{"compound": "CoSi", "space_group": "P213", "system": "free-standing 0.62 nm thick (110) film, 12 atomic layers, both faces Si-terminated and cut 0.58 Å above the next Co/Si layer, with 3.7 N atoms/nm² adsorbed in an ordered layer on the top face", "method": "PBEsol on rescaled r²SCAN geometries", "remark": "not checked against measurements", "adsorption energy per N atom (against ½ N2, negative if bound, without zero-point energy) [eV]": -0.09}